Simulation summary

Q: What does PBE give for ordered Ta0.5Nb0.5P (Cc) (remark: doubtful: it includes the strain energy of another functional's geometry)?
A: The energy per atom referenced to the Pc atomic arrangement is -0.114 meV atom⁻¹.

Task: estimate the PET-OMat-S (machine-learned potential) result for ordered Mg0.25Zn0.75O (Cm).
Answer: energy per atom referenced to the Pc atomic arrangement -0.212 meV atom⁻¹